DFT results

formula	symmetry	system	method	remark	result
AlGa4Pd	I4/mcm, tetragonal	Cd-on-Al substitution (Cd_Al), Cd doping level: 12.5%	SCAN+rVV10	-	mean density of states in a window of roughly ±0.4 eV centred on E_F 0.245 states/eV per atom
L12 Rh3Ta	Pm-3m, cubic	Pb-on-Rh substitution (Pb_Rh), 1 in every 24 substituted	DFT (r2SCAN)	-	mean density of states in a window of roughly ±0.4 eV centred on E_F 0.534 states/eV per atom
AlScZr2	P4/mmm, tetragonal	Hf-on-Zr substitution (Hf_Zr), Hf doping level: 25%	DFT (r2SCAN)	-	mean density of states in a window of roughly ±0.4 eV centred on E_F 0.948 states/eV per atom
InLa14Sn	P4/mmm, tetragonal	neutral La monovacancy (V_La) (site 5 of 5), 32 atoms/cell	r2SCAN+SOC	-	mean density of states in a window of roughly ±0.4 eV centred on E_F 1.284 states/eV per atom
ZrPdGe	P21/m	neutral Zr vacancy (next to 5 Ge, 6 Pd and 4 Zr), 36-atom cell	hybrid DFT (HSE06)	doubtful: the average over energy may be far from the value at the Fermi level itself, and can even change the other way	mean density of states in a window of roughly ±0.4 eV centred on E_F 0.263 states/eV per atom
Ag6Pt5	Cm, monoclinic	Au-on-Pt substitution (Au_Pt) (next to 8 Ag and 4 Pt), 1 in every 15 substituted	DFT (r2SCAN)	-	mean density of states in a window of roughly ±0.4 eV centred on E_F 0.471 states/eV per atom
NiAl2O4	Fd-3m	-	optB88-vdW	-	mean density of states in a window of roughly ±0.4 eV centred on E_F 0.436 states/eV per atom; spin polarization P close to the Fermi level -99.95 %; maximum local spin moment 1.560 μ_B
CaIn6Sn	P4/mmm, tetragonal	neutral In monovacancy (V_In) (site 2 of 2), 32 atoms/cell	DFT (r2SCAN)	-	mean density of states in a window of roughly ±0.4 eV centred on E_F 0.428 states/eV per atom
Zr2BrCl5	Amm2	-	rev-vdW-DF2	-	mean density of states in a window of roughly ±0.4 eV centred on E_F 0.547 states/eV per atom
Cu2ZnZr2	P4/mbm, tetragonal	neutral Zr monovacancy (V_Zr), 30 atoms/cell	DFT (r2SCAN)	-	mean density of states in a window of roughly ±0.4 eV centred on E_F 0.862 states/eV per atom
Rh2ScZr	Fm-3m, cubic	-	DFT (r2SCAN)	-	mean density of states in a window of roughly ±0.4 eV centred on E_F 0.724 states/eV per atom
AlHf4Ni	P4/mcc, tetragonal	neutral Ni monovacancy (V_Ni), 24 atoms/cell	hybrid DFT (HSE06)	-	mean density of states in a window of roughly ±0.4 eV centred on E_F 0.888 states/eV per atom